| Crystal | Symmetry | Method | Computed band gap with spin-orbit coupling [eV] |
|---|---|---|---|
| orthorhombic EuReO4 | Cmcm | r2SCAN | 0.00 |
| monoclinic Pa3Pd2Si4 | C2/m | r2SCAN | 0.00 |
| tetragonal Ir2TiIn | I4/mmm | r2SCAN | 0.00 |
| Cu2SbTe2 | P63/mmc | HSE06 | 0.00 |
| tetragonal Ta6MnRu | I4/mmm | r2SCAN | 0.00 |
| Ba2Au7Bi | P-4m2 | HSE06 | 0.00 |
| Na2PuAgSb2 | Pmc21 | r2SCAN+rVV10 | 0.00 |
| hexagonal NaEuPt2P2 | P63/mmc | r2SCAN | 0.00 |
| Rh8GeSb2 | Immm | HSE06 | 0.00 |
| tetragonal ZnAu2SiTe4 | I-42m | r2SCAN+rVV10 | 0.00 |
| tetragonal La4SnS3 | I4/mmm | HSE06 | 0.00 |
| La2PtCu3Sn4 | P-4m2 | r2SCAN | 0.00 |